Mg3AuAg2 (P4/mmm)
functional: SevenNet-0 (machine-learned potential)
remark: without LO-TO splitting
top zone-centre optical mode: 234 1/cm

MgSc2ZrO6 (R3)
functional: MACE-MPA-0 (machine-learned potential)
remark: without LO-TO splitting
top zone-centre optical mode: 632 1/cm

CdZn4SSe4 (I-4m2)
functional: PET-OMat-S (machine-learned potential)
remark: without LO-TO splitting
top zone-centre optical mode: 281 1/cm

Ir5Ru7 (P3m1)
functional: SevenNet-0 (machine-learned potential)
remark: without LO-TO splitting
top zone-centre optical mode: 223 1/cm

C12H12S4 (P2_1/c), at 8 GPa
functional: r²SCAN+D3(BJ)
remark: without LO-TO splitting
top zone-centre optical mode: 3169 1/cm

Ta3Co2 (I4/mmm)
functional: MACE-MPA-0 (machine-learned potential)
remark: without LO-TO splitting
top zone-centre optical mode: 167 1/cm

SiSn (P63mc), +2% biaxial strain in the (0001) plane
functional: PET-OMAD-S (machine-learned potential)
remark: without LO-TO splitting
top zone-centre optical mode: 329 1/cm

Pd2CuGa (P4/mmm), -0.8% biaxial strain in the (001) plane
functional: DFT-PBEsol
remark: without LO-TO splitting
top zone-centre optical mode: 235 1/cm

KInF3 (R3)
functional: DFT-PBEsol
remark: without LO-TO splitting
top zone-centre optical mode: 446 1/cm

Si13C (Imm2)
functional: MACE-MPA-0 (machine-learned potential)
remark: without LO-TO splitting
top zone-centre optical mode: 519 1/cm

S2As2O9 (P21/c), at 1 GPa
functional: r²SCAN+D3(BJ)
remark: without LO-TO splitting
top zone-centre optical mode: 1309 1/cm

CsMnBiCl6 (P312)
functional: DFT-PBEsol
remark: without LO-TO splitting
top zone-centre optical mode: 251 1/cm